r2SCAN+rVV10 run on C24H46Cl2P2Pd (P-1) finished: shortest C–H bond length = 1.09 Å, shortest C–P bond length = 1.83 Å, shortest Pd–Cl bond length = 2.32 Å, shortest Pd–P bond length = 2.32 Å
r²SCAN run on CaCd3O4 (calcium cadmium oxide) (Pm-3m) finished: shortest Ca–O bond length = 2.36 Å, shortest Cd–O bond length = 2.36 Å
r2SCAN+U+rVV10 run on NH4WCl6 (C2/c) finished: shortest N–H bond length = 1.02 Å, shortest H–Cl bond length = 2.32 Å, shortest W–Cl bond length = 2.32 Å
r2SCAN+U run on SrMnTaO5 (strontium manganese tantalum oxide) (C2/c) finished: shortest Mn–O bond length = 1.88 Å, shortest Ta–O bond length = 1.97 Å, shortest Sr–O bond length = 2.50 Å
r2SCAN+rVV10 run on RbLaSnSe3 (rubidium lanthanum tin selenide) (P2_1/m) finished: shortest Sn–Se bond length = 2.64 Å, shortest La–Se bond length = 2.96 Å, shortest Rb–Se bond length = 3.44 Å
r²SCAN run on Sr2Ru2Si2C (C2/m) finished: shortest Ru–C bond length = 1.87 Å, shortest Ru–Si bond length = 2.37 Å, shortest Sr–C bond length = 2.85 Å
r²SCAN run on Mg3Ga (I4/mmm) finished: shortest Mg–Ga bond length = 3.05 Å, distance between nearest magnesium atoms = 3.05 Å
r2SCAN+rVV10 run on C18H19N (C2) finished: shortest C–H bond length = 1.08 Å, shortest C–N bond length = 1.33 Å, distance between nearest carbon atoms = 1.39 Å
r2SCAN+rVV10 run on C15H9BrClN2O3Re (P-1) finished: shortest H–C bond length = 1.08 Å, shortest C–O bond length = 1.16 Å, shortest N–C bond length = 1.30 Å, distance between nearest carbon atoms = 1.38 Å, shortest C–Cl bond length = 1.73 Å, shortest Re–C bond length = 1.90 Å
r2SCAN+U+rVV10 run on Cs2MnCl4F2 (I4/mmm) finished: shortest Mn–F bond length = 1.81 Å, shortest Mn–Cl bond length = 2.29 Å, shortest Cs–F bond length = 3.47 Å
r²SCAN run on HfZrBiAs (hafnium zirconium bismuth arsenide) (P6_3mc) finished: shortest Hf–As bond length = 2.66 Å, shortest Zr–As bond length = 2.69 Å, shortest Hf–Bi bond length = 3.01 Å
r²SCAN run on TlZnAlF6 (thallium zinc aluminum fluoride) (Imma) finished: shortest Al–F bond length = 1.79 Å, shortest Zn–F bond length = 1.99 Å, shortest Tl–F bond length = 2.74 Å
r²SCAN run on TiCu3Ga intermetallic (Cmcm) finished: distance between nearest copper atoms = 2.47 Å, shortest Cu–Ga bond length = 2.57 Å, shortest Ti–Cu bond length = 2.57 Å
r²SCAN run on ScMgCu4 intermetallic (F-43m) finished: distance between nearest copper atoms = 2.47 Å, shortest Mg–Cu bond length = 2.90 Å, shortest Sc–Cu bond length = 2.90 Å
r2SCAN+U run on Fe3B7O14 (Cc) finished: shortest B–O bond length = 1.36 Å, shortest Fe–O bond length = 1.84 Å
r²SCAN run on RbBe2InF8 (rubidium beryllium indium fluoride) (C2/m) finished: shortest Be–F bond length = 1.48 Å, shortest In–F bond length = 2.06 Å, shortest Rb–F bond length = 2.88 Å
r²SCAN run on Ba20Ta8O39 (C2) finished: shortest Ta–O bond length = 1.89 Å, shortest Ba–O bond length = 2.53 Å
r²SCAN run on MoMnSi (molybdenum manganese silicide) (P-62m) finished: shortest Mn–Si bond length = 2.35 Å, shortest Mo–Si bond length = 2.59 Å
r²SCAN run on Sc4PtGa3 intermetallic (Pmm2) finished: distance between nearest gallium atoms = 2.63 Å, shortest Pt–Ga bond length = 2.70 Å, shortest Sc–Pt bond length = 2.74 Å, shortest Sc–Ga bond length = 2.79 Å
r²SCAN run on LaRhCu4 intermetallic (Cmmm) finished: distance between nearest copper atoms = 2.46 Å, shortest Rh–Cu bond length = 2.61 Å, shortest La–Cu bond length = 2.98 Å
r2SCAN+rVV10 run on C6H14MgN8O14 (P-1) finished: shortest O–H bond length = 0.96 Å, shortest C–H bond length = 1.08 Å, shortest O–N bond length = 1.23 Å, shortest C–N bond length = 1.33 Å, distance between nearest carbon atoms = 1.39 Å, shortest Mg–O bond length = 2.04 Å
r2SCAN+rVV10 run on Ba3Ca3As2P4 (P-62m) finished: distance between nearest phosphorus atoms = 2.24 Å, distance between nearest arsenic atoms = 2.60 Å, shortest Ca–P bond length = 2.97 Å, shortest Ba–As bond length = 3.24 Å
r2SCAN+rVV10 run on Rb2PbZnI6 (rubidium lead zinc iodide) (R3) finished: shortest Zn–I bond length = 2.54 Å, shortest Pb–I bond length = 3.01 Å, shortest Rb–I bond length = 3.60 Å
r²SCAN run on LaCoNi4 intermetallic (Cmmm) finished: shortest Co–Ni bond length = 2.39 Å, shortest La–Ni bond length = 2.87 Å